| formula | space group | system | theory | remark | result |
|---|---|---|---|---|---|
| SrNi₄Sn₂ | I4/mcm, #140 | at the r2SCAN equilibrium geometry | LAK | - | product ρλ of resistivity and mean free path (constant mean free path, along a) 19.6 ×10⁻¹⁶ Ω m²; product ρλ of resistivity and mean free path (constant mean free path, along c) 10.1 ×10⁻¹⁶ Ω m²; product ρλ of resistivity and mean free path (constant mean free path, from the conductivity's mean over directions) 14.9 ×10⁻¹⁶ Ω m² |
| oxygen vacancy (V_O) in low-density amorphous InGaZnO₄ (ρ = 4.75 g/cm³) | - | S8 (168-atom structural model) | HSE06 + transition-state theory with r2SCAN prefactors | a learned potential made the glass; not checked against measurements; corrected for the glass's own relaxation; a lower path may be missing | log10 of the defect's diffusivity in cm²/s (at 100 °C, Fermi level at the conduction band minimum, with trapping at charge 0) -26.7; log10 of the defect's diffusivity in cm²/s (at 200 °C, Fermi level at the conduction band minimum, with trapping at charge 0) -21.4; log10 of the defect's diffusivity in cm²/s (at 300 °C, Fermi level at the conduction band minimum, with trapping at charge 0) -18.0; log10 of the defect's diffusivity in cm²/s (at 400 °C, Fermi level at the conduction band minimum, with trapping at charge 0) -15.6 |
| dissociation of adsorbed Al(CH₃)I into adsorbed Al(CH₃) and I on Mo(110) | - | - | harmonic transition-state theory on r2SCAN+rVV10//rev-vdW-DF2 | the same calculation in rev-vdW-DF2 missed its lab check on barriers; an adsorbate has partly split; a pose with a barely broken bond is lower; an earlier saddle may be higher | log10 of the forward rate constant in s⁻¹ (200 °C) 12.6; log10 of the forward rate constant in s⁻¹ (300 °C) 12.6; log10 of the forward rate constant in s⁻¹ (400 °C) 12.6 |
| diamond cubic Si | Fd-3m | interstitial C next to interstitial O, charge +1, spin 1/2, about Cs symmetry | DD-PBE0 on HSE06 geometries | sensitive to the k-mesh | net spin on all the C atoms 0.45 electrons; net spin on all the O atoms 0.00 electrons; net spin on all the Si atoms 0.55 electrons |
| CH3NC adsorbed on Co/Si-terminated CoSi(100) | - | - | rev-vdW-DF2 | - | net Bader charge on the adsorbate -0.07 e; work function change on adsorption (one adsorbate per 1.17 nm²) -0.96 eV; highest harmonic wavenumber of the adsorbate 3007 cm-1 |
| unsaturated Si bond (backing atoms Ge, Ge, Si) in the vicinity of the boundary between HfO₂/SiO₂ and Si₀.₇₅Ge₀.₂₅(001) constrained to the Si in-plane lattice parameter | - | 0.6 Å into the Si0.75Ge0.25 from interface 4, the lower (001) face of Si0.75Ge0.25 against SiO2, total charge 0, reaction: Si• + H2 → Si-H + H | r2SCAN+rVV10 + transition-state theory with a kT/h prefactor | one path at one site in one model; the released atom ends up bonded, not free; an end point may not be fully relaxed; the same calculation in HSE06 missed its lab check | log10 of the zero-point-corrected forward rate per second (at 125 °C) 2.5; log10 of the zero-point-corrected forward rate per second (at 400 °C) 7.0 |
| amorphous oxide of In and Zn in the atomic ratio 2:1 | - | O atom (bonded to 4 In; 2.90 Å from the defect) at an O vacancy (charge +2; the missing O was bonded to 4 In; nearest metals In at 2.0 Å, In at 2.1 Å, In at 2.3 Å, In at 2.6 Å and In at 3.4 Å) | r2SCAN | such values missed their lab check; a learned potential made the glass | quadrupole coupling C_Q of ¹⁷O 1.78 MHz; field-gradient asymmetry η 0.70 |
| interstitial Ru atom in a-SiOₓ (x = 1.5) | - | in the 0 charge state, mean over the most stable site of each cell | DD-PBE0 on r2SCAN geometries | not checked against measurements; the glass is a bond-switching model | solution energy (against a free Ru atom) -3.41 eV |
| Ir | Fm-3m | free-standing 0.68 nm thick (110) film, 5 atomic layers, with 9.5 Cl atoms/nm² adsorbed in an ordered layer on the top face, 300 K, current along [1-10] | PBEsol on rescaled r2SCAN geometries | not checked against measurements; functionals differ widely on its moments; the adsorbed atoms are so close that they probably repel and overlap | ballistic conductance per width (Fermi level shifted by -0.2 eV) 11.6 G₀/nm; ballistic conductance per width (Fermi level shifted by -0.1 eV) 12.9 G₀/nm; ballistic conductance per width (Fermi level shifted by +0.1 eV) 14.4 G₀/nm; ballistic conductance per width (Fermi level shifted by +0.2 eV) 12.7 G₀/nm |
| aqueous oxidation of the Si-C bond of SiF3-CH3 (a cluster model of a low-k organosilicate) by H2O2 with F⁻ | - | stepwise oxidation by 1 molar preassociated etchant with 3 added explicit waters | ωB97M-V/C-PCM//B3LYP-D4 | this method missed its lab check; probably too high, as this functional overestimates saddles with a long O-O bond | Gibbs energy of the second transition state relative to the separated reactants (Si-O forms, C-O forms, Si-C breaks, O-O breaks and H transfer, 25 °C) 129.7 kJ/mol |
| zirconium oxide (ZrO₂) | P4₂/nmc, #137 | zirconium-site germanium | DD-RSH-CAM | this charge state isn't settled | distance from the Ge atom to its nearest neighbour, O (charge -2) 2.24 Å; displacement of the Ge atom from the lattice site (charge -2) 0.01 Å |
| the aqueous half-reaction [MoF3(OH)2(H2O)]⁻ + H⁺ + e⁻ ⇌ [MoF3(OH)(H2O)2]⁻ | - | - | ωB97M-V/SMD//B3LYP-D4 with no outer waters | this method missed its lab check; the method's mean absolute error on like measurements is 0.49 V | standard reduction potential vs SHE -0.36 V |
| A-lanthanum(III) oxide | - | pair made of oxygen-site nitrogen and a missing lanthanum atom, charge +1, spin 1/2, on the O site with 4 La at a mean 2.39 Å, about C1 symmetry, nucleus: La with 7 O at 2.30 to 2.78 Å, 3.73 Å from the atom with the most spin | r2SCAN on HSE06 geometries | - | net spin on the atom (in its Voronoi cell) 0.007 electrons |
| gas-phase DEA reaction CHF₂CF₂CHF₂ + e⁻ → CHF₂CF₂CF₂ + H⁻ | - | parent molecule: 1,1,2,2,3,3-hexafluoropropane | B2GP-PLYP-D3(BJ)//ωB97X-D3(BJ) | not checked against measurements | thermochemical threshold energy at 0 K 3.76 eV |
| a-In–Ga–Zn–O with cation ratio In:Ga:Zn = 4:1:1 | - | O atom (bonded to 2 In, 1 Ga and 1 Zn; to 3 In and 1 Ga without the defect; 2.42 Å from the defect) at an O vacancy (charge +2; the missing O was bonded to 2 In and 2 Ga; nearest metals Ga at 2.2 Å, In at 2.3 Å, In at 2.5 Å, Ga at 2.8 Å and Zn at 3.3 Å) | LAK on r2SCAN geometries | such values missed their lab check; a learned potential made the glass; includes a lasting rearrangement of the glass | quadrupole coupling C_Q of ¹⁷O 2.48 MHz |
| dissociation of adsorbed CFCOH into adsorbed CFCO and H on Cu(111) | - | - | optB88-vdW//rev-vdW-DF2 | not checked against measurements | reaction energy (each species adsorbed separately) 0.43 eV |